First-principles data

HSE06 with spin–orbit coupling predicts that Ca3Si2P4 in P21/c has a undoped Seebeck coefficient (900 K) of -271 μV/K. HSE06 predicts that the Ga 2p3/2 core level of cubic In7GaP8 in F-43m, cubic has a binding energy from the valence band top of 1113.64 eV. r2SCAN predicts that Nd2AlO3N in I4mm (remark: 4f levels left out) has an energy above hull of 22 meV/atom and a density of 7.26 g/cm³. Measurements on Nd2AlO3N (I4mm) find a density of 7.23 g/cm³ (tetragonal, X-ray density from lattice parameters). r2SCAN predicts that CoAsS in Pca21 (at 600 K) has a frequency below which heat is carried (50%) of 106 cm-1 and a frequency below which heat is carried (90%) of 208 cm-1. r2SCAN predicts that cubic HfFeIrAl in F-43m, cubic (at 600 K) has a frequency below which heat is carried in 100 nm grains (50%) of 92 cm-1 and a frequency below which heat is carried in 100 nm grains (90%) of 171 cm-1. r²SCAN+U gives monoclinic Ca2TaWO6 in P21/c, monoclinic (at 300 K) a lattice thermal conductivity of 6.1 W/(m K), an isotopically pure lattice thermal conductivity of 6.1 W/(m K), a lattice thermal conductivity in 100 nm grains of 4.3 W/(m K), a lattice thermal diffusivity of 2.3 mm²/s, an isochoric heat capacity of 2.68 MJ/(m³ K) and a heat capacity weighted anharmonic linewidth percent of frequency of 2.0. r²SCAN+U and HSE06 gives monoclinic CaMn4O6 in P21, monoclinic a largest longitudinal e of 0.44 C/m², a largest longitudinal d of 2.4 pC/N, a largest shear d of 3.7 pC/N, a size of hydrostatic d of 2.1 pC/N, a largest longitudinal g of 15.8 mV m/N and a largest thickness coupling k2 of 0.6 %. HSE06 with spin–orbit coupling gives valence-band holes in monoclinic ZnWO4 in C2/c, monoclinic a highest power factor over relaxation time (300 K) of 12 ×10¹⁰ W/(m K² s), a highest power factor over relaxation time (600 K) of 26 ×10¹⁰ W/(m K² s) and a highest power factor over relaxation time (900 K) of 37 ×10¹⁰ W/(m K² s).